Simulation summary

DFT-LDA run on monoclinic Al2Ga2TeSeS2 (Cm) finished: theoretical band gap = 0.9 eV
hybrid DFT (HSE06) run on monoclinic In8AlGaP6Sb4 (C2) finished: theoretical band gap = 0.6 eV
r2SCAN0 run on monoclinic Y2C3N6 (C2/m) finished: theoretical widest DOS gap near the Fermi level EF = 4.535 eV, theoretical energy of the lowest unoccupied state relative to the highest occupied state = 4.535 eV
hybrid DFT (HSE06) run on trigonal Ni2In3 (P-3m1), Fe-on-In substitution (11-fold site), substituted fraction x = 1/18 (remark: doubtful) finished: total spin moment ms of the cell = 3.855 μB
DFT (PBEsol) run on tetragonal FeCuO (P4/nmm) (remark: not the ground state) finished: cell volume per atom = 10 Å³ per atom
DFT (PBEsol) run on D03 Fe3Ga, Hg-on-Ga substitution, dopant: Hg, 25% (remark: doubtful: the average over energy may be far from the value at the Fermi level itself, and can even change the other way) finished: DOS within ~0.4 eV of EF = 0.970 states/eV per atom, near-EF spin polarization = -33.35 %
DFT (r2SCAN) run on monoclinic Y8C4Bi (C2/m) finished: shortest nearest-neighbor distance = 2.448 angstrom
DFT (r2SCAN) run on orthorhombic PtSiSb (Pbca), neutral antisite Pt on the Sb sublattice, calculated in a cell of 24 atoms finished: avg. 1NN radial relaxation around the defect (+ outward, − inward) = -0.003 angstrom, maximum change in position of a host atom = 0.233 angstrom